A substitutional P impurity at the N site (PN) in wurtzite GaN (charge +1, spin 1/2, about C1 symmetry, nucleus: Ga with 3 N at 1.92 to 1.93 Å and 1 P at 2.23 Å, 2.23 Å from the atom with the most spin) was studied in HSE06 hybrid DFT (remark: the isotropic part lacks core polarization), where its gallium-69 hyperfine parameter along the principal axis of weakest coupling equals -51.0 MHz, its gallium-69 hyperfine parameter along the principal axis of second-strongest coupling equals -53.7 MHz and its ⁶⁹Ga principal hyperfine coupling constant (largest in magnitude) equals -55.7 MHz.